When a freestanding (100)-oriented tetragonal HfO2 (P42/nmc) thin film with a thickness of 8 cation layers (indexed on a 3.6 × 3.6 × 5.2 Å cell, with 2 H2O taken up on each face per 37 Å² cell) is calculated with LDA on r2SCAN+rVV10 geometries (remark: the same calculation in r2SCAN+rVV10 missed its lab check), the surface energy (mean of both faces, relative to the crystal and free H2O at 0 K) is 0.0 J/m^2.